{"compound": "Sb2AsSe2", "space_group": "C2/m", "system": "sheet, 2 layers", "method": "PBEsol+D3(BJ)", "ionization energy [eV]": 4.18}
{"compound": "(010)-oriented double perovskite TaYSr2O6 surface", "system": "11.7 Å slab", "method": "BEEF-vdW", "ionization energy [eV]": 5.87}
{"compound": "(010)-oriented PbLi2O3 surface", "space_group": "C2/c", "system": "13.9 Å slab", "method": "TASK", "ionization energy [eV]": 5.51}
{"compound": "(10-11)-oriented Ti2Se3 surface", "space_group": "R-3c", "system": "7.8 Å slab", "method": "DFT-LDA", "ionization energy [eV]": 5.00}
{"compound": "(010)-oriented TiHfSi2O8 surface", "space_group": "Immm", "system": "9.4 Å slab", "method": "DFT-LDA", "ionization energy [eV]": 7.73}
{"compound": "(11-20)-oriented IrMgRbCl6 surface", "space_group": "P312", "system": "6.3 Å slab", "method": "DFT (PBEsol)", "ionization energy [eV]": 6.17}
{"compound": "(010)-oriented KRbS surface", "space_group": "Pnma", "system": "9.9 Å slab", "method": "r2SCAN meta-GGA", "ionization energy [eV]": 3.23}
{"compound": "Ni2MnS6", "space_group": "C2/m", "system": "two-dimensional (2D) nanosheet, 2 layers thick", "method": "r2SCAN meta-GGA", "ionization energy [eV]": 5.90}
{"compound": "(001)-oriented SrPO3F surface", "space_group": "P2_1/c", "system": "6.9 Å slab", "method": "HSEsol", "ionization energy [eV]": 8.04}
{"compound": "(010)-oriented Pb3S2Se surface", "space_group": "P2_1/m", "system": "9.0 Å slab", "method": "DFT (PBEsol)", "remark": "doubtful: the cells may differ in a second way, such as a distortion that only some of them made, so their differences needn't come from the stated change", "ionization energy [eV]": 4.44}
{"compound": "(110)-oriented Cu2SiS3 surface", "space_group": "Cmc2_1", "system": "16.3 Å slab", "method": "r²SCAN+D4", "ionization energy [eV]": 5.37}
{"compound": "Sr2CdO3", "space_group": "Immm", "system": "(100) surface, 10.6 Å film", "method": "rVV10", "ionization energy [eV]": 3.86}